formula & case & theory & remark & thermodynamic transition level ε(+7/+5) relative to the valence band maximum of amorphous InGaZnO$_4$ [eV] \\
\hline
substitutional N on the O site near the a-SiO$_2$/a-InGaZnO$_4$ interface, model 2 & d$_{int}$ = 3.5 Å (in a-InGaZnO$_4$, from interface #1) & HISS & one site in one model; the glass itself may hold the carrier; the defect moves or rebonds away from this site; includes a wider rearrangement of the stack; an unsure charge correction; the same calculation in HSE06 missed its lab check & 0.47 \\